Simulation summary

Calculations on C11b MoSi2(110) with a flat, clean surface (primitive surface cell) with r²SCAN (remark: not checked against measurements) yield a fraction of electrons reflected into another band of 0.00. With r²SCAN, we obtain for Cu-terminated θ-CuAl2(100) with a flat, clean surface (primitive surface cell) (remark: not checked against measurements) a fraction of electrons reflected into another band of 0.26. With r²SCAN, we obtain for clean, flat face-centered cubic Ir(110) surface (primitive surface cell) (remark: not checked against measurements) a fraction of electrons reflected into another band of 0.25. Calculations on Si-terminated RhSi(100) surface, MnP structure type, atomically flat and clean (cut with its top layer 0.73 Å above the next (Si) layer, primitive surface cell) with r²SCAN (remark: not checked against measurements) yield a fraction of electrons reflected into another band of 0.01. With r²SCAN, we obtain for Y-terminated D019 Al3Y(10-10) with a flat, clean surface (cut with its top layer 0.24 Å above the next (Al) layer, primitive surface cell) (remark: not checked against measurements) a fraction of electrons reflected into another band of 0.05. Calculations on Si-terminated NiSi(011) surface, MnP structure type, atomically flat and clean (cut with its top layer 0.78 Å above the next (Ni) layer, primitive surface cell) with r²SCAN (remark: not checked against measurements) yield a fraction of electrons reflected into another band of 0.53. Calculations on D513 Cu2Al3(11-20) with a flat, clean surface (primitive surface cell) with r²SCAN (remark: not checked against measurements) yield a fraction of electrons reflected into another band of 0.06. Calculations on ideal flat HfSi(010) surface in the FeB-type phase, free of adsorbates (primitive surface cell) with r²SCAN (remark: not checked against measurements) yield a fraction of electrons reflected into another band of 0.23.